compound & space group & system & method & remark & result \\
\hline
alpha-Ga2O3 & R-3c & Rh on Ga's site & r²SCAN with HSE06 band edges & such peaks were too low in GaN & luminescence band maximum for radiative capture of an electron by the defect with charge +1 1.98 eV \\
Ga$_7$AlAs$_8$ & F$\bar{4}$3m, #216 & $\mathrm{Re_{Al}}$ defect, ordered phase of the alloy & r²SCAN with HSE06 band edges & such peaks were too low in GaN & luminescence band maximum for radiative capture of an electron by the defect with charge +1 1.08 eV \\
GaAl$_3$P$_4$ & P$\bar{4}$3m, #215 & $\mathrm{Ni_{Ga}}$ defect, ordered phase of the alloy & r²SCAN with HSE06 band edges & such peaks were too low in GaN; this method missed its lab check on levels & luminescence band maximum for radiative capture of an electron by the defect with charge 0 1.04 eV \\
Zn$_4$SeS$_3$ & P$\bar{4}$3m, #215 & $\mathrm{Ru_{Zn}}$ defect, ordered phase of the alloy & r²SCAN with HSE06 band edges & such peaks were too low in GaN & luminescence band maximum for radiative capture of an electron by the defect with charge +1 1.41 eV \\
lead zirconium oxide & Pbam, #55 & $\mathrm{S_{O}}$ defect, 4f site, 2-fold Zr coordination, mean distance 2.05 Å & r²SCAN with HSE06 band edges & an unsure finite-size correction; a lower state may be missing; such peaks were too low in GaN & luminescence band maximum for radiative capture of an electron by the defect with charge +6 1.60 eV \\
Mg$_3$CdTe$_4$ & P$\bar{4}$3m, #215 & $\mathrm{Na_{Mg}}$ defect, ordered phase of the alloy & r²SCAN+rVV10 with HSE06 band edges + a polaron self-interaction correction & not converged with the cell's size; such peaks were too low in GaN; this method missed its lab check on levels & luminescence band maximum for radiative capture of an electron by the defect with charge 0 1.70 eV \\
cubic scandium(III) oxide & Ia$\bar{3}$, #206 & $\mathrm{N_{i}}$ defect & r²SCAN with HSE06 band edges & a lower state may be missing; such peaks were too low in GaN & luminescence band maximum for radiative capture of an electron by the defect with charge 0 1.82 eV \\
lead zirconate titanate 50/50 & R3m, #160 & $\mathrm{Pd_{Zr}}$ defect & r²SCAN with HSE06 band edges & such peaks were too low in GaN & luminescence band maximum for radiative capture of an electron by the defect with charge 0 0.83 eV \\